First-principles data

The etch step (*O)3Si(OCH3) + HF(g) + NH3(g) → (*O)3SiF + CH3OH(g) + NH3(g) (HF replacing OCH3, with NH3 as the proton's relay) on α-SiO2 (cristobalite) (101) functionalized with 4.9 OCH3 groups per nm² (computational cell spanning 1.63 nm² in the surface plane) was studied in r2SCAN+rVV10, where its zero-point vibrational energy (ZPVE) correction to the coadsorption energy of the two unreacted molecules equals 0.17 eV and its ΔE_ZPE (separated reactants → separated products) equals 0.05 eV. Within r2SCAN+rVV10, the etch step *Zr + *OH + HF(g) + NH3(g) → *Zr-F + H2O(g) + NH3(g) (HF turning OH into H2O, with NH3 as the proton's relay) on hydroxylated monoclinic ZrO2(001) with 7.5 bridging OH per nm² (computational cell spanning 1.07 nm² in the surface plane) is found to have a zero-point vibrational energy (ZPVE) correction to the coadsorption energy of the two unreacted molecules of 0.16 eV and a ΔE_ZPE (separated reactants → separated products) of -0.02 eV.